transition-state theory on r2SCAN+rVV10 predicts that the reaction N-H* + MoCl5 → N-MoCl4* + HCl at a full inhibitor layer of CF3COOH (bound by CF3COOH + NH2* → C2O2F3* + NH3; 3.4 per nm²) on amorphous Si3N4, surface groups: 4.3 NH2/nm² + 4.3 NH/nm² (in-plane cell area 1.16 nm², pressure of the gas 10 Pa) (remark: not checked against measurements; its edge-sharing tetrahedra may be unusually reactive; one patch of a glass that a learned potential made; the slab has a lower form; with estimated vibrations) has a base-10 logarithm of the per-site net rate in s⁻¹ at 250 °C, assuming no competing reactions of -15.7, a base-10 logarithm of the per-site net rate in s⁻¹ at 400 °C, assuming no competing reactions of -12.7 and a base-10 logarithm of the per-site net rate in s⁻¹ at 550 °C, assuming no competing reactions of -10.7.